Computed values

Within PBE, Ga5Sb2P2As (space group P1) is found to have an avg. distance from Sb to its 4 NNs of 2.657 Å.
Within PBEsol, monoclinic In$_{6}$P$_{2}$As$_{2}$BiSb (space group C2) is found to have an avg. distance from Sb to its 4 NNs of 2.785 Å and an avg. distance from Bi to its 4 NNs of 2.835 Å.
monoclinic In$_{2}$Ga$_{2}$P$_{2}$SbAs (space group Cm) was studied in PBEsol, where its avg. distance from Sb to its 4 NNs equals 2.694 Å and its avg. distance from As to its 4 NNs equals 2.566 Å.
GaB5Sb6 (space group Cm) was studied in r²SCAN, where its avg. distance from Sb to its 4 NNs equals 2.340 Å.
In4Ga4Sb7As (space group Pm) was studied in PBE, where its avg. distance from Sb to its 4 NNs equals 2.781 Å and its avg. distance from As to its 4 NNs equals 2.658 Å.
Within PBE, triclinic Ga$_{5}$Sb$_{3}$PAs (space group P1) is found to have an avg. distance from Sb to its 4 NNs of 2.673 Å.
Within PBE, monoclinic In$_{2}$Al$_{2}$As$_{2}$SbP (space group Pm) is found to have an avg. distance from Sb to its 4 NNs of 2.700 Å and an avg. distance from P to its 4 NNs of 2.500 Å.
Within PBE, orthorhombic In$_{3}$AlSb$_{2}$P$_{2}$ (space group Pmm2) is found to have an avg. distance from Sb to its 4 NNs of 2.777 Å.
Within PBEsol, monoclinic Co$_{2}$SbAsS$_{2}$ (space group P2$_{1}$) is found to have an avg. distance from Sb to its 4 NNs of 2.457 Å and an avg. distance from As to its 4 NNs of 2.372 Å.